Calculations on SmYNCl₃ in C2/m with r2SCAN shifted to the HSE06 gap yield a refractive index for 589 nm light polarised at an angle of 22° to the a-axis of 1.97, a real part of the refractive index for E ∥ b at 589 nm of 2.04 and a refractive index n for 589 nm light polarised at 51° to the c axis of 2.04.
Calculations on Ca₂Au₂Ga₃ in C2/m with r²SCAN yield a resistivity–mean free path product along the worst axis of 21.5 ×10⁻¹⁶ Ω m².
Calculations on Cs₃GaTe₄ in Imm2 with r2SCAN+rVV10 yield a density of states at the Fermi level of 0.40 per eV per atom.
With r²SCAN, we obtain for RhCuGa2 in Cmme a CIE L* of 78, an a* value of 1, a b* value of 0.00 and a chroma C* of 1.
Calculations on KH4Cl5 in I41/a with r²SCAN yield a volume of 24.6 Å³/atom.
With r²SCAN, we obtain for TiNb₃ in P4/mmm a volume of 17.9 Å³/atom.
Calculations on Ba2Cu3MgF14 in P-1 with r²SCAN yield an electric field gradient (EFG) Vzz at magnesium nuclei of 1.21 ×10²¹ V/m², a Mg-site field-gradient asymmetry parameter of 0.71, a Mg NQCC (absolute value) of 5.82 MHz and a highest Mg NQR frequency of 1.62 MHz.
Calculations on SbXe₂F₉ in Cc with r2SCAN+rVV10 yield a VB1–VB2 splitting of 0.00 eV.